1. Sr2TeSe2 [I4/mmm], at 2 GPa: rMS-RPBEl hole mass (harmonic mean over directions) 0.575 m_e
2. hexagonal Ba1 S1 [#194]: GGA-PBEsol bulk modulus 45 GPa [measured: Ba1 S1 (Fm-3m): bulk modulus = 55.6 GPa]
3. orthorhombic Ba1 N3 Ru1 [#63]: TM calculated band gap 0.0 eV
4. trigonal Cu2 N2 Ti1 [#164]: GGA-PBEsol formation energy -0.4 eV per atom
5. orthorhombic C1 Ge1 Si4 [#44], ε_[010] = +2.4%, uniaxial: GFN1-xTB (tight binding) (remark: doubtful: the gap is so narrow that the bands may be crossed or inverted) calculated smallest direct gap 0.260 eV
6. hexagonal NbB2: HSE elastic constant C13 206.4 GPa, elastic constant C33 465.8 GPa, elastic constant C44 235.2 GPa, Poisson's ratio (Hill average) 0.214, longitudinal speed of sound in a polycrystal 9.297 km/s, transverse speed of sound in a polycrystal 5.606 km/s
7. cubic Mo3 V1 [#225], at a pressure of 5 GPa: GGA-PBEsol density of states within about 0.2 eV of the Fermi level 0.524 states/eV per atom, mean Fermi velocity 6.555 10⁵ m/s, shear modulus (Hill average) 118.7 GPa, Young's modulus (Hill average) 312.4 GPa, elastic constant C11 498.0 GPa, elastic constant C12 176.2 GPa
8. tetragonal Hf1 Se6 Sr2 Ti1 [#99]: optPBE-vdW volume 28 Å³ per atom